DFT results

We ran r2SCAN on r2SCAN+rVV10 geometries on a surface Co atom (bonded to 7 Si, and to Si of the adsorbate; 0.5 Å below the adsorbate-free surface's top heavy atom) beside reacted SiH3Cl (split into SiH3 (on Co and Si) and Cl (on Co and Si)) on clean CoSi2(111) surface with Si–Co–Si trilayer termination (coverage 0.91 per nm²) (remark: other products may be lower) and found that its atoms-in-molecules (AIM) charge on Co in the ground state is -1.21 e and its net Bader charge of the core-ionized cobalt atom, core-hole charge included is -0.89 e.